DFT results

When BaZnO2 (space group Cmcm) (-1% biaxial strain in the (001) plane) is calculated with M06-SX, the theoretical smallest direct gap is 4.296 eV.